Computed values

According to B3LYP-D4/C-PCM, the second intermediate in the aqueous cleavage of the Si-B bond of SiH2(OH)-BH3⁻ (a cluster model of boron-doped silicon) by F⁻ with NH4⁺ (3 further explicit waters, etchant at 1 mol/L, its parts already together, direct path with no adduct; at this point: with the bond whole) has an interatomic distance r(Si-B) for the bond to the departing group of 2.391 Å.